DFT results

According to hybrid DFT (HSE06), F on C's site next to vanadium (V, which isn't a vacancy) on Si's site in 4H-SiC (P63mc) (4H polytype, charge 0, spin 1, on the hexagonal site of Si and the quasi-cubic site of C, about Cs symmetry, nucleus: Si with 4 C at 1.85 to 1.91 Å, 3.09 Å from the atom with the most spin, mean of 2 alike) (remark: the isotropic part lacks core polarization) has an isotropic ²⁹Si hyperfine coupling a of -17.8 MHz and an axial ²⁹Si hyperfine coupling b (A∥ = a + 2b) of -1.00 MHz.
At the DD-PBE0 on HSE06 geometries level, a magnesium–aluminum defect pair (Mg_{Si}–Al_{Si}) in β-Si3N4 (P63/m, #176) (charge 0, spin 1/2, about C1 symmetry, nucleus: Si with 4 N at 1.72 to 1.74 Å, 1.73 Å from the atom with the most spin, mean of 2 alike) (remark: the isotropic part lacks core polarization) shows an isotropic ²⁹Si hyperfine coupling a of 27.4 MHz and an axial ²⁹Si hyperfine coupling b (A∥ = a + 2b) of 0.30 MHz.